Within r2SCAN, InGaSe2 (P-3m1) (ε_biaxial = -1.2%, strain plane (0001)) is found to have a computed largest spacing between adjacent energy levels near the Fermi level of 1.137 eV and a computed occupied-unoccupied gap of 1.137 eV.